Computed values

formula	case	theory	remark	result
CH3CH(CH3)OH adsorbed on Ru(0001) precovered with 2.5 acac per nm²	1.59 nm² cell, acac: acetylacetonate	rev-vdW-DF2	-	net Bader charge on the adsorbate 0.02 e; work function change on adsorption -0.18 eV; highest harmonic wavenumber of the adsorbate 3025 cm-1
Si2H6 adsorbed on Si-terminated NbSi2(10-12) precovered with 7.8 CH3 per nm²	1.53 nm² cell	rev-vdW-DF2	the surface itself rearranges; an adsorbed state may be short-lived; it may split as it lands; may include a further rebuilding of the surface	net Bader charge on the adsorbate 0.00 e; work function change on adsorption 0.10 eV; highest harmonic wavenumber of the adsorbate 2176 cm-1
RhAl(110) (Al/Rh-terminated, 3.0 PF3 per nm² precoverage) with adsorbed AlH3(N(CH3)3)	1.01 nm² of surface per periodic cell	rev-vdW-DF2	-	net Bader charge on the adsorbate 0.61 e; work function change on adsorption -1.81 eV; highest harmonic wavenumber of the adsorbate 3081 cm-1
CoCp2 adsorbed on Si(100)-(2×1), with one F on each dimer atom	molecular adsorption, coverage 0.85 nm⁻²	r2SCAN+rVV10	the gap nearly closes, so it's sensitive to the cell and method	net Bader charge on the adsorbate 0.61 e; vacuum level shift on adsorption -2.41 eV; magnitude of the adsorbate's Hirshfeld spin moment 0.37 μB
cyclo[C(CHCH3)CHCHCHCH] adsorbed on Ru/Si-terminated CsCl-type RuSi(110) precovered with 12.3 Si per nm²	0.97 nm² of surface per periodic cell	rev-vdW-DF2	-	net Bader charge on the adsorbate -1.20 e; work function change on adsorption -0.35 eV; highest harmonic wavenumber of the adsorbate 3122 cm-1
adsorbed H atom on the Si-terminated (112) surface of tetragonal MoSi2 carrying 9.7 preadsorbed CO per nm²	1.24 nm² of surface per periodic cell	rev-vdW-DF2	the surface itself rearranges; the layer rearranges into a lower form than its reference; may include a further rebuilding of the surface	net Bader charge on the adsorbate -0.57 e; work function change on adsorption 0.08 eV; highest harmonic wavenumber of the adsorbate 2116 cm-1
CH3 adsorbed on Si-terminated NiSi2(111) precovered with 3.5 CH3 per nm²	1.15 nm² of surface per periodic cell	rev-vdW-DF2	-	net Bader charge on the adsorbate -0.63 e; work function change on adsorption -0.03 eV; highest harmonic wavenumber of the adsorbate 3024 cm-1
Ir(CH2CHCH2)2 adsorbed on Ir(100)	-	rev-vdW-DF2	-	net Bader charge on the adsorbate -0.13 e; work function change on adsorption (one adsorbate per 1.19 nm²) -1.07 eV; highest harmonic wavenumber of the adsorbate 3007 cm-1
CH3 adsorbed at Co/Si-terminated CoSi(100) with 3.2 nm⁻² of pre-adsorbed Me-amd	1.56 nm² cell, Me-amd: N,N'-dimethylacetamidinate	rev-vdW-DF2	the layer has a lower arrangement that the search missed	net Bader charge on the adsorbate -0.68 e; work function change on adsorption -0.03 eV; highest harmonic wavenumber of the adsorbate 3100 cm-1
chd adsorbed on Mo(110) precovered with 8.0 Cl per nm²	1.12 nm² cell, chd: 1,3-cyclohexadiene	rev-vdW-DF2	-	net Bader charge on the adsorbate 0.02 e; work function change on adsorption -0.06 eV; highest harmonic wavenumber of the adsorbate 3085 cm-1
Rh(CH2CHCH2)2 adsorbed on the Rh(111) surface precovered with 3.8 × 10^14 N atoms/cm²	1.57 nm² of surface per periodic cell	rev-vdW-DF2	-	net Bader charge on the adsorbate 0.07 e; work function change on adsorption -0.82 eV; highest harmonic wavenumber of the adsorbate 3102 cm-1
GaN(0001) with OH on three of every four top Ga atoms and H2O on the fourth, with adsorbed MoCl5	molecular adsorption, coverage 0.95 nm⁻²	r2SCAN+rVV10	the slab has an unscreened polarization field; the surface is metastable, as it has a lower form; at best metastable, as a reacted form is lower in r2SCAN+rVV10; a bond of the surface opens	net Bader charge on the adsorbate -0.40 e; vacuum level shift on adsorption 1.67 eV; magnitude of the adsorbate's Hirshfeld spin moment 1.02 μB
MoP(PF3) adsorbed on Mo/N-terminated β-Mo2N(001)	-	rev-vdW-DF2	-	net Bader charge on the adsorbate -0.86 e; work function change on adsorption (one adsorbate per 1.08 nm²) 0.48 eV; highest harmonic wavenumber of the adsorbate 767 cm-1
CH4-adsorbed hydroxylated m-ZrO2 (001) surface, 7.5 bridging OH groups/nm²	molecular adsorption, coverage 0.93 nm⁻²	r2SCAN+rVV10	-	net Bader charge on the adsorbate 0.00 e; vacuum level shift on adsorption -0.07 eV
Ni(PF3)3* on Al-terminated Ni2Al3(10-11)	-	rev-vdW-DF2	some starts fell apart, so it may be short-lived	net Bader charge on the adsorbate -1.21 e; work function change on adsorption (one adsorbate per 1.93 nm²) 0.39 eV; highest harmonic wavenumber of the adsorbate 839 cm-1
Hf(NEtMe)4 adsorbed on bare hexagonal La2O3(0001)	molecular adsorption, coverage 0.83 nm⁻²	r2SCAN+rVV10	-	net Bader charge on the adsorbate -0.09 e; vacuum level shift on adsorption -0.15 eV
PtI on Pt(111)	-	rev-vdW-DF2	-	net Bader charge on the adsorbate 0.05 e; work function change on adsorption (one adsorbate per 1.29 nm²) -0.38 eV; highest harmonic wavenumber of the adsorbate 155 cm-1
adsorbed BCl3 on bare Ag(111)	molecular adsorption, coverage 0.87 nm⁻²	r2SCAN+rVV10	-	net Bader charge on the adsorbate -0.04 e; work function change on adsorption -0.28 eV
BCl3 on alpha-cristobalite SiO2(101) bearing 4.9 surface NH2 groups per nm²	molecular adsorption, coverage 0.61 nm⁻²	r2SCAN+rVV10	the surface is metastable, as it has a lower form	net Bader charge on the adsorbate -0.09 e; vacuum level shift on adsorption 1.30 eV
WO2 adsorbed on (112)-oriented, Si-terminated tetragonal WSi2 after prior adsorption of 12.9 O atoms/nm²	1.24 nm² of surface per periodic cell	rev-vdW-DF2	the surface itself rearranges; the layer rearranges into a higher form than its reference, and a lower one may exist; may include a further rebuilding of the surface	net Bader charge on the adsorbate -1.46 e; work function change on adsorption -0.35 eV; highest harmonic wavenumber of the adsorbate 690 cm-1